InP, interstitial Al, charge state +3 by PBEsol -> distance from Al to P (the 4 nearest P) 2.45 Å, stretching force constant between Al and P (the 4 nearest P) 3.3 eV/Å², distance from Al to In (the 6 nearest In) 3.15 Å, stretching force constant between Al and In (the 6 nearest In) 1.9 eV/Å²